DFT-HSE06 gives the nitrogen-gallium pair (N_O–Ga_Al) in corundum (Al2O3) (remark: Ga_Al–N_O(+4) may not be converged; shallow levels aren't counted) a highest charge state in which the defect is stable of 4 e. DFT-r2SCAN predicts that the (001) facet of tetragonal AsCuMn (Mn termination above As) has an outward relaxation of surface Mn atoms relative to the slab center of -0.24 Å.